RuO$_{4}$(ads) on Si-precovered Ru(0001) with an Si areal density of 11.8 × 10^14 cm⁻², 1.02 nm² cell by rev-vdW-DF2 (remark: it may split as it lands; the layer has a lower arrangement that the search missed) => net Bader charge on the adsorbate -5.01 e, work function change on adsorption 0.41 eV, highest harmonic wavenumber of the adsorbate 764 cm-1
Mo(N(CH3)2)3 adsorbed on Si-terminated hexagonal MoSi2(10-11) by rev-vdW-DF2 => net Bader charge on the adsorbate -0.76 e, work function change on adsorption (one adsorbate per 1.78 nm²) -1.30 eV, highest harmonic wavenumber of the adsorbate 3041 cm-1
Hf(NMe2)4 adsorbed on TiN(111), with a full layer of O in the places of the next N, and H on one O in three, coverage 0.62 per nm², intact by r2SCAN+rVV10 (remark: an idealized termination; at best metastable, as a reacted form is lower in r2SCAN+rVV10) => net Bader charge on the adsorbate 0.02 e, work function change on adsorption 0.14 eV
BH adsorbed on the Mo(110) surface by rev-vdW-DF2 => net Bader charge on the adsorbate -0.70 e, work function change on adsorption (one adsorbate per 1.12 nm²) 0.05 eV, highest harmonic wavenumber of the adsorbate 2164 cm-1
CO adsorbed on bare β-Mo2N(001), coverage 0.69 per nm², intact by r2SCAN+rVV10 (remark: the surface is metastable, as it has a lower form) => net Bader charge on the adsorbate -1.15 e, work function change on adsorption 0.24 eV
adsorbed CH2CNC on Rh(111) by rev-vdW-DF2 => net Bader charge on the adsorbate -0.57 e, work function change on adsorption (one adsorbate per 1.01 nm²) -0.11 eV, highest harmonic wavenumber of the adsorbate 3049 cm-1
Ir(111) with adsorbed cyclo-CCHCHCHCHCH by rev-vdW-DF2 => net Bader charge on the adsorbate -0.21 e, work function change on adsorption (one adsorbate per 1.03 nm²) -1.15 eV, highest harmonic wavenumber of the adsorbate 3057 cm-1
Ti(OMe)4 adsorbed on bare C54-TiSi2(001), coverage 0.64 per nm², intact by r2SCAN+rVV10 (remark: the thin slab distorts; the surface is metastable, as it has a lower form; a bond of the surface opens) => net Bader charge on the adsorbate -0.66 e, work function change on adsorption -0.31 eV
OH adsorbed on GaN(0001), with OH on three in four of the top Ga atoms and H2O on the rest, coverage 0.95 per nm², intact by r2SCAN+rVV10 (remark: a self-trapped state could be lower; the gap nearly closes, so it's sensitive to the cell and method; the slab has an unscreened polarization field; the surface is metastable, as it has a lower form; at best metastable, as a reacted form is lower in r2SCAN+rVV10; a bond of the surface opens) => net Bader charge on the adsorbate -0.68 e, vacuum level shift on adsorption 0.15 eV, magnitude of the adsorbate's Hirshfeld spin moment 0.01 μB
SOCl$_{2}$ adsorbed on a β-Si$_{3}$N$_{4}$(0001) surface terminated with 6.0 NH$_{2}$ nm⁻² and 6.0 NH nm⁻², coverage 0.67 per nm², intact by r2SCAN+rVV10 => net Bader charge on the adsorbate -0.13 e, vacuum level shift on adsorption 0.65 eV
2,2,6,6-tetramethyl-3,5-heptanedione (enol) adsorbed on amorphous Al2O3 with 7.2 OH per nm², coverage 0.45 per nm², intact by r2SCAN+rVV10 (remark: one small patch, and a learned potential made the glass; the surface is metastable, as it has a lower form) => net Bader charge on the adsorbate -0.02 e, vacuum level shift on adsorption -0.59 eV
HCl adsorbed on α-cristobalite SiO2(101) with 4.9 F per nm², coverage 0.61 per nm², intact by r2SCAN+rVV10 => net Bader charge on the adsorbate 0.01 e, vacuum level shift on adsorption -0.01 eV
Pt(MeCp)(CH3) adsorbed on Pt(111) by rev-vdW-DF2 => net Bader charge on the adsorbate 0.23 e, work function change on adsorption (one adsorbate per 1.29 nm²) -1.22 eV, highest harmonic wavenumber of the adsorbate 3047 cm-1
SiH$_{4}$ adsorbed on Cl-terminated Si(100)-(2×1) with one Cl per dimer atom, coverage 0.85 per nm², intact by r2SCAN+rVV10 => net Bader charge on the adsorbate 0.01 e, vacuum level shift on adsorption 0.01 eV
ZrCp(NMe2)3 adsorbed on bare Cu(111), coverage 0.67 per nm², intact by r2SCAN+rVV10 => net Bader charge on the adsorbate 0.08 e, work function change on adsorption -1.53 eV
Al(CH3CH(CH2)CH3) adsorbed on Al-terminated θ-CuAl2(001) by rev-vdW-DF2 => net Bader charge on the adsorbate 0.34 e, work function change on adsorption (one adsorbate per 1.46 nm²) -0.08 eV, highest harmonic wavenumber of the adsorbate 3001 cm-1